harmonic transition-state theory on optB88-vdW//rev-vdW-DF2 gives the dissociation of adsorbed SiIOH into adsorbed OH and SiI on the Si-terminated (112) surface of tetragonal WSi₂ (remark: the same calculation in rev-vdW-DF2 missed its lab check on barriers) a 200 °C forward rate constant, log10(k/s⁻¹) of 8.0, a 300 °C forward rate constant, log10(k/s⁻¹) of 8.8, a 400 °C forward rate constant, log10(k/s⁻¹) of 9.3 and a base-10 logarithm of the per-site reverse rate constant in s⁻¹ at 300 °C and unit coverages of 6.7. harmonic transition-state theory on RPBE//rev-vdW-DF2 gives the elementary step *Al(C₂H₅)(acac) → *Al(C₂H₅) + *acac on the Al/Co termination of CoAl(110) (acac: acetylacetonate) (remark: the program warned about an electronic state; the saddle has no imaginary mode on a rigid slab; DFT didn't follow the whole path) a 200 °C forward rate constant, log10(k/s⁻¹) of 4.3, a 300 °C forward rate constant, log10(k/s⁻¹) of 5.9 and a 400 °C forward rate constant, log10(k/s⁻¹) of 7.1. harmonic transition-state theory on RPBE//rev-vdW-DF2 gives the surface reaction SiH(CH₃)₃_ads → Si(CH₃)₃_ads + H_ads on Ir(111) with 11.6 × 10¹⁴ cm⁻² of preadsorbed F (1.03 nm² of surface per periodic cell) (remark: an adsorbed state may be short-lived; may be too fast, as any rise to the separated fragments isn't counted) a 200 °C forward rate constant, log10(k/s⁻¹) of 2.1, a 300 °C forward rate constant, log10(k/s⁻¹) of 3.7 and a 400 °C forward rate constant, log10(k/s⁻¹) of 4.8. harmonic transition-state theory on rev-vdW-DF2 gives the reaction Zr(N(CH3)2)2(Cp)* → Zr(N(CH3)2)2* + (Cp)* on Si-terminated ZrSi2(021) (axes c < a < b) (remark: this method missed its lab check on barriers; the saddle has no imaginary mode on a rigid slab; the barrier may be far too high, as the path may not begin at the reactant's lowest pose; DFT didn't follow the whole path) a 200 °C forward rate constant, log10(k/s⁻¹) of -4.9, a 300 °C forward rate constant, log10(k/s⁻¹) of -1.5, a 400 °C forward rate constant, log10(k/s⁻¹) of 0.8 and a base-10 logarithm of the per-site reverse rate constant in s⁻¹ at 300 °C and unit coverages of 1.6. harmonic transition-state theory on r2SCAN+rVV10//rev-vdW-DF2 gives the elementary step AlH(CH₃)₂Cl* + TaCl₄* → Al(CH₃)₂Cl* + TaHCl₄* on Al-terminated Al₃Ta(110) (remark: the same calculation in rev-vdW-DF2 missed its lab check on barriers; the program warned about an electronic state; the barrier may be too low, as DFT didn't follow the whole path; a much lower path may exist) a log10 of the forward rate constant in s⁻¹ at 200 °C, per site at unit coverages of -5.3, a log10 of the forward rate constant in s⁻¹ at 300 °C, per site at unit coverages of -2.3 and a log10 of the forward rate constant in s⁻¹ at 400 °C, per site at unit coverages of -0.2. harmonic transition-state theory on RPBE//rev-vdW-DF2 gives the dissociation of adsorbed SiH₃F into adsorbed SiH₂F and adsorbed H on the Si-terminated (021) surface of C49-TiSi₂ (indexed with a < c < b) (remark: the reactant is unbound in this method, so this means little) a 200 °C forward rate constant, log10(k/s⁻¹) of 10.4, a 300 °C forward rate constant, log10(k/s⁻¹) of 10.8 and a 400 °C forward rate constant, log10(k/s⁻¹) of 11.0. harmonic transition-state theory on RPBE//rev-vdW-DF2 gives AlH(CH₃)₂Cl* + RhCl₂* -> AlH(CH₃)Cl* + Rh(CH₃)Cl₂* on Al/Rh-terminated RhAl (110) (remark: a bond is so stretched that an adsorbate may be little more than its pieces; the barrier may be far too high, as the path may not begin at the reactant's lowest pose) a log10 of the forward rate constant in s⁻¹ at 200 °C, per site at unit coverages of -1.2, a log10 of the forward rate constant in s⁻¹ at 300 °C, per site at unit coverages of 1.2 and a log10 of the forward rate constant in s⁻¹ at 400 °C, per site at unit coverages of 2.9. harmonic transition-state theory on RPBE//rev-vdW-DF2 predicts that the reaction Ru(Cp)* → Ru* + (Cp)* on Ru(0001) (remark: DFT didn't follow the whole path) has a 200 °C forward rate constant, log10(k/s⁻¹) of -4.3, a 300 °C forward rate constant, log10(k/s⁻¹) of -1.6, a 400 °C forward rate constant, log10(k/s⁻¹) of 0.3 and a base-10 logarithm of the per-site reverse rate constant in s⁻¹ at 300 °C and unit coverages of 3.9. harmonic transition-state theory on optB88-vdW//rev-vdW-DF2 gives the reaction dmap* + H2O* → Hdmap* + OH* on Cu(111) (Hdmap: 1-dimethylamino-2-propanol, dmap: 1-dimethylamino-2-propoxide) (remark: the same calculation in rev-vdW-DF2 missed its lab check on barriers) a log10 of the forward rate constant in s⁻¹ at 200 °C, per site at unit coverages of 9.4, a log10 of the forward rate constant in s⁻¹ at 300 °C, per site at unit coverages of 9.7, a log10 of the forward rate constant in s⁻¹ at 400 °C, per site at unit coverages of 9.8 and a base-10 logarithm of the per-site reverse rate constant in s⁻¹ at 300 °C and unit coverages of 12.7. harmonic transition-state theory on r2SCAN+rVV10//rev-vdW-DF2 predicts that the reaction WH2Cp2* + O* → WH2(cyclo[CCHCHCHCH])(Cp)* + OH* on W(110) (remark: the same calculation in rev-vdW-DF2 missed its lab check on barriers; the barrier may be far too high, as the path may not begin at the reactant's lowest pose) has a log10 of the forward rate constant in s⁻¹ at 200 °C, per site at unit coverages of -5.5, a log10 of the forward rate constant in s⁻¹ at 300 °C, per site at unit coverages of -2.2, a log10 of the forward rate constant in s⁻¹ at 400 °C, per site at unit coverages of 0.1 and a base-10 logarithm of the per-site reverse rate constant in s⁻¹ at 300 °C and unit coverages of 2.1. harmonic transition-state theory on r2SCAN+rVV10//rev-vdW-DF2 predicts that *SiBrI₃ → *SiBrI₂ + *I on Mo₃Si(110) (Si-terminated) (remark: the same calculation in rev-vdW-DF2 missed its lab check on barriers; the barrier may be too low, as DFT didn't follow the whole path; it probably has a faster way to split) has a 200 °C forward rate constant, log10(k/s⁻¹) of 10.6, a 300 °C forward rate constant, log10(k/s⁻¹) of 10.9, a 400 °C forward rate constant, log10(k/s⁻¹) of 11.2, a base-10 logarithm of the per-site reverse rate constant in s⁻¹ at 300 °C and unit coverages of 5.6 and a log10 γ at 300 °C, γ = reaction probability per gas-surface collision of 0.0. harmonic transition-state theory on optB88-vdW//rev-vdW-DF2 gives the reaction SiN(CH3)2* → N(CH3)2* + Si* on Si-terminated IrSi(011) (axes b < a < c) (remark: the same calculation in rev-vdW-DF2 missed its lab check on barriers) a 200 °C forward rate constant, log10(k/s⁻¹) of 10.6, a 300 °C forward rate constant, log10(k/s⁻¹) of 11.1, a 400 °C forward rate constant, log10(k/s⁻¹) of 11.4 and a base-10 logarithm of the per-site reverse rate constant in s⁻¹ at 300 °C and unit coverages of 10.6. harmonic transition-state theory on r2SCAN+rVV10//rev-vdW-DF2 gives the reaction RhO* → Rh* + O* on Rh(211) (remark: the same calculation in rev-vdW-DF2 missed its lab check on barriers; the slab's lower magnetic state isn't used) a 200 °C forward rate constant, log10(k/s⁻¹) of 5.6, a 300 °C forward rate constant, log10(k/s⁻¹) of 6.9, a 400 °C forward rate constant, log10(k/s⁻¹) of 7.8 and a base-10 logarithm of the per-site reverse rate constant in s⁻¹ at 300 °C and unit coverages of 8.4. harmonic transition-state theory on RPBE//rev-vdW-DF2 predicts that the *Ta(CH₃)₃(NH₂)Cl₂ + *H → *Ta(CH₃)₂(NH₂)Cl₂ + *CH₄ step over N-terminated ε-phase TaN(101̄1) (remark: a bond is so stretched that an adsorbate may be little more than its pieces; a pose with a barely broken bond is lower; the barrier may be far too high, as the path may not begin at the reactant's lowest pose; the path may not begin at the reactant's pose) has a log10 of the forward rate constant in s⁻¹ at 200 °C, per site at unit coverages of -0.9, a log10 of the forward rate constant in s⁻¹ at 300 °C, per site at unit coverages of 1.6 and a log10 of the forward rate constant in s⁻¹ at 400 °C, per site at unit coverages of 3.4. harmonic transition-state theory on RPBE//rev-vdW-DF2 predicts that the CH₂C* + O* → CHC* + OH* step on the (0001) surface of Co has a log10 of the forward rate constant in s⁻¹ at 200 °C, per site at unit coverages of -1.3, a log10 of the forward rate constant in s⁻¹ at 300 °C, per site at unit coverages of 1.2, a log10 of the forward rate constant in s⁻¹ at 400 °C, per site at unit coverages of 3.0 and a base-10 logarithm of the per-site reverse rate constant in s⁻¹ at 300 °C and unit coverages of 2.7. harmonic transition-state theory on rev-vdW-DF2 predicts that the reaction SiFI* → SiI* + F* on Ni-terminated δ-Ni2Si(100) (axes b < a < c) (remark: this method missed its lab check on barriers; an adsorbate has partly split) has a 200 °C forward rate constant, log10(k/s⁻¹) of -0.9, a 300 °C forward rate constant, log10(k/s⁻¹) of 1.4 and a 400 °C forward rate constant, log10(k/s⁻¹) of 3.1. harmonic transition-state theory on optB88-vdW//rev-vdW-DF2 predicts that the reaction Zn(C2H5)(acac)* → Zn(acac)* + C2H5* on Ni(111) (acac: acetylacetonate) (remark: the same calculation in rev-vdW-DF2 missed its lab check on barriers; no saddle, as the path falls straight to the products) has a 200 °C forward rate constant, log10(k/s⁻¹) of 7.9, a 300 °C forward rate constant, log10(k/s⁻¹) of 8.6, a 400 °C forward rate constant, log10(k/s⁻¹) of 9.1, a base-10 logarithm of the per-site reverse rate constant in s⁻¹ at 300 °C and unit coverages of 6.5 and a log10 γ at 300 °C, γ = reaction probability per gas-surface collision of 0.0. harmonic transition-state theory on RPBE//rev-vdW-DF2 gives Mo(321): SiHOC(CH₃)(CHC(CH₃)(O))* -> SiOC(CH₃)(CHC(CH₃)(O))* + H* a 200 °C forward rate constant, log10(k/s⁻¹) of 13.0, a 300 °C forward rate constant, log10(k/s⁻¹) of 13.1, a 400 °C forward rate constant, log10(k/s⁻¹) of 13.1 and a base-10 logarithm of the per-site reverse rate constant in s⁻¹ at 300 °C and unit coverages of 8.0. harmonic transition-state theory on RPBE//rev-vdW-DF2 gives the reaction CH3CCHCCH* → CH2CCHCCH* + H* on Co/Si-terminated CoSi(100) a 200 °C forward rate constant, log10(k/s⁻¹) of 3.1, a 300 °C forward rate constant, log10(k/s⁻¹) of 4.8, a 400 °C forward rate constant, log10(k/s⁻¹) of 6.0 and a base-10 logarithm of the per-site reverse rate constant in s⁻¹ at 300 °C and unit coverages of 9.8. harmonic transition-state theory on rev-vdW-DF2 gives CCCC* dissociation to 2 C2* on CsCl-type RuSi(110) with Ru/Si termination (remark: this method missed its lab check on barriers; the surface itself rearranges) a 200 °C forward rate constant, log10(k/s⁻¹) of 0.8, a 300 °C forward rate constant, log10(k/s⁻¹) of 3.0 and a 400 °C forward rate constant, log10(k/s⁻¹) of 4.5. harmonic transition-state theory on RPBE//rev-vdW-DF2 predicts that the reaction HCl* + O* → OH* + Cl* on Co/Si-terminated CoSi2(110) (remark: a lower minimum lies just before the saddle) has a log10 of the forward rate constant in s⁻¹ at 200 °C, per site at unit coverages of 12.6, a log10 of the forward rate constant in s⁻¹ at 300 °C, per site at unit coverages of 12.4 and a log10 of the forward rate constant in s⁻¹ at 400 °C, per site at unit coverages of 12.2. harmonic transition-state theory on r2SCAN+rVV10//rev-vdW-DF2 gives the reaction Al(C2H5)3* → Al(C2H5)2* + C2H5* on Al-terminated θ-CuAl2(001) precovered with 15.7 Al per nm² (1.46 nm² of surface per periodic cell) (remark: the same calculation in rev-vdW-DF2 missed its lab check on clean surfaces' barriers; the surface itself rearranges; no saddle, as the path falls straight to the products; may be too fast, as any rise to the separated fragments isn't counted) a 200 °C forward rate constant, log10(k/s⁻¹) of 12.7, a 300 °C forward rate constant, log10(k/s⁻¹) of 12.7, a 400 °C forward rate constant, log10(k/s⁻¹) of 12.7 and a log10 γ at 300 °C, γ = reaction probability per gas-surface collision of 0.0. harmonic transition-state theory on optB88-vdW//rev-vdW-DF2 predicts that *SiHN(CH₃)₂ → *SiN(CH₃)₂ + *H on TaSi₂(101̄2) (Si-terminated) (remark: the same calculation in rev-vdW-DF2 missed its lab check on barriers) has a 200 °C forward rate constant, log10(k/s⁻¹) of 12.5, a 300 °C forward rate constant, log10(k/s⁻¹) of 12.8, a 400 °C forward rate constant, log10(k/s⁻¹) of 13.0 and a base-10 logarithm of the per-site reverse rate constant in s⁻¹ at 300 °C and unit coverages of 10.6. harmonic transition-state theory on rev-vdW-DF2 gives the reaction AlH(N(CH3)2)2* → Al(N(CH3)2)2* + H* on Al-terminated Al3Ti(110) (remark: this method missed its lab check on barriers) a 200 °C forward rate constant, log10(k/s⁻¹) of 9.1, a 300 °C forward rate constant, log10(k/s⁻¹) of 9.9, a 400 °C forward rate constant, log10(k/s⁻¹) of 10.5, a base-10 logarithm of the per-site reverse rate constant in s⁻¹ at 300 °C and unit coverages of 10.3 and a log10 γ at 300 °C, γ = reaction probability per gas-surface collision of 0.0.